{"compound": "GeS", "space_group": "#36", "observed": "GeS (Pnma): formation enthalpy = -69 kJ/mol (298 K)", "method": "r2SCAN+D4", "enthalpy of formation [eV atom⁻¹]": -0.28}
{"compound": "ZrPd2Au", "space_group": "#139", "method": "r²SCAN", "enthalpy of formation [eV atom⁻¹]": -0.75}
{"compound": "YAgTe2", "space_group": "#113", "method": "r2SCAN+rVV10", "enthalpy of formation [eV atom⁻¹]": -1.08}
{"compound": "B4TeSe3", "space_group": "#6", "method": "HSE06+D3", "enthalpy of formation [eV atom⁻¹]": -0.11}
{"compound": "Ba2PdAu", "space_group": "#31", "method": "r²SCAN", "enthalpy of formation [eV atom⁻¹]": -0.69}
{"compound": "NpCu2Ge2", "space_group": "#139", "method": "r²SCAN", "enthalpy of formation [eV atom⁻¹]": -0.45}
{"compound": "PbHfSe3", "space_group": "#62", "method": "r2SCAN+rVV10", "enthalpy of formation [eV atom⁻¹]": -1.18}
{"compound": "Zn3(AsO4)2", "space_group": "#166", "method": "r²SCAN", "enthalpy of formation [eV atom⁻¹]": -1.47}
{"compound": "RhTeI", "space_group": "P3m1", "method": "r2SCAN+rVV10", "enthalpy of formation [eV atom⁻¹]": -0.40}
{"compound": "Ba4CeO6", "space_group": "R-3c", "method": "r²SCAN", "enthalpy of formation [eV atom⁻¹]": -3.03}
{"compound": "LaRh", "space_group": "#194", "observed": "LaRh (Cmcm): formation enthalpy = -113 kJ/mol (298 K, high temperature calorimetry)", "method": "r²SCAN", "enthalpy of formation [eV atom⁻¹]": -0.82}
{"compound": "TaIr", "space_group": "Pmma", "method": "r²SCAN", "enthalpy of formation [eV atom⁻¹]": -0.64}